First-principles data

| Formula | Symmetry | Theory | Remark | Lowest optical phonon at the zone centre (negative if imaginary) [cm⁻¹] |
|---|---|---|---|---|
| Ru3NiSi8 | Pmmm | MACE-MPA-0 (machine-learned potential) | doubtful: it relaxed to a cell whose proportions differ from the given one's by over 8% | 39.51 |
| HfZrSe4 | P-4m2 | optB86b-vdW | - | -43.78 |